DFT results

* GdOs2Al2B (P4/mmm, No. 123): DFT-r2SCAN g(E_F) 0.35 per eV per atom
* Pb(PF6)F (P-1, No. 2): r²SCAN+rVV10 6s-projected electron count per Pb site in the occupied bands 1.9, band center ε_6s − E_VBM of occupied Pb states -3.69 eV, 6p-projected electron count per Pb site in the occupied bands 0.6, band center ε_6p − E_VBM of occupied Pb states -2.99 eV, 3p-projected electron count per P site in the occupied bands 0.8, band center ε_3p − E_VBM of occupied P states -6.46 eV
* Ba2AuP (Fm-3m, No. 225): r²SCAN+rVV10 volume 29.9 Å³ per atom
* MgAu2ZnAl (P3m1, No. 156): DFT-r2SCAN E_form -0.43 eV/atom